Simulation summary

elementary step Si3H8* → SiH3SiH2* + SiH3* on the Si-terminated C54-TiSi2(111) slab bearing 10.3 CH3 species per nm², slab cell with a surface area of 1.36 nm² by RPBE//rev-vdW-DF2 (remark: the layer has a lower arrangement that the search missed; the surface itself rearranges; may include a further rebuilding of the surface; only an estimate, as no saddle converged) → E_TS − E(gas-phase reactant) 3.60 eV